Task: estimate the DFT-r2SCAN result for MgCd2SSe2 [Imm2] (remark: doubtful).
Answer: hole eff. mass (directional harmonic avg.) 0.406 m_0

Q: What does r2SCAN+rVV10 give for the (1 0 0) tetragonal BaMnFeP2 surface [I-4m2] (film 3.8 angstroms in thickness)?
A: The density of states N(E) averaged over approximately EF ± 0.2 eV is 0.326 states/eV per atom, the spin polarisation of the electronic states near the Fermi level is 41.24 % and the largest atomic spin magnetic moment is 3.701 μB.

Q: What does DFT-r2SCAN give for the (0 1 0) orthorhombic AuAg4Al surface [Cmmm] (film 18.8 angstroms in thickness)?
A: The E_surf is 1.1 J/m2.

Q: What does DFT-PBEsol give for the (1 0 0) tetragonal WPtAu surface [P4/nmm] (film 6.9 angstroms in thickness)?
A: The work function is 4.9 eV.

Q: What does DFT-HSE06 give for the (1 1 0) orthorhombic ordered Hf0.5Zr0.5Ge surface [Pmc2_1] (film 9.4 angstroms in thickness) (remark: doubtful: it includes the strain energy of another functional's geometry)?
A: The E_surf is 1.9 J/m2.

Q: What does MS-B86bl give for Mo substituting for Ta (next to 12 Co and 4 Ta) in Ta3NbCo8 [P-4m2] (1 in 6)?
A: The density of states N(E) averaged over approximately EF ± 0.4 eV is 1.110 states/eV per atom, the spin polarisation of the electronic states near the Fermi level is -2.41 %, the net μ_spin per cell is 23.34 μB and the largest atomic spin magnetic moment is 1.363 μB.

Task: estimate the r2SCAN+SOC result for monoclinic Y4PtSe2S [P2/m].
Answer: density of states N(E) averaged over approximately EF ± 0.4 eV 0.523 states/eV per atom

Q: What does DFT-r2SCAN give for a film with its surfaces parallel to the (10-10) planes of Zr3RhCo2Ga3 (thickness ≈ 12 Å, indices referred to the ordered cell, Mn substituted for the outermost Co) (remark: doubtful: the cells may be in different spin or electronic states, so their differences needn't come from the stated change)?
A: The density of states N(E) averaged over approximately EF ± 0.2 eV is 0.576 states/eV per atom.

Q: What does MACE-MPA-0 (machine-learned potential) give for tetragonal CrNi4 [I4/m]?
A: The Hill shear modulus is 99.93 GPa, the Hill Young's modulus EH is 257.8 GPa, the elastic stiffness constant C11 is 312.3 GPa, the elastic stiffness constant C12 is 134.4 GPa, the elastic stiffness constant C13 is 165.6 GPa and the elastic stiffness constant C33 is 285.4 GPa.

Q: What does TM give for the (1 1 0) cubic MnRhNiAl surface [F-43m] (film 6.2 angstroms in thickness) (remark: doubtful: it includes the strain energy of another functional's geometry)?
A: The E_surf is 2.3 J/m2.

Q: What does PET-OMat-S+D3(BJ) (machine-learned potential) give for Se substituting for S (site 3 of 3) in Gd2S3 [Pnma] (1 in 24)?
A: The ΔE_sub is 0.7 eV.

Task: estimate the DFT-r2SCAN result for rhombohedral Zr2Ti2NbN5 [R3m].
Answer: density of states N(E) averaged over approximately EF ± 0.4 eV 0.390 states/eV per atom